Calculated properties

When ScMn2Si2 [I4/mmm] (on the lattice of DyMn2Si2) is calculated with WC, the magnetization M is 0.70 μ_B/atom.
When zinc-blende gallium mononitride [F-43m, No. 216] (-0.8% (001) biaxial strain) is calculated with WC, the E(ε) − E(0) is 1.369 meV atom⁻¹ and the half-trace of the in-plane stress tensor (compression negative) is -2.044 GPa.